YZr2Au3 (P4/mmm) by OFR2 => density of states within about 0.2 eV of the Fermi level 1.012 states/eV per atom
IrPdSi (P4/nmm), on the lattice of IrNiSi by r2SCAN => density of states within about 0.2 eV of the Fermi level 0.549 states/eV per atom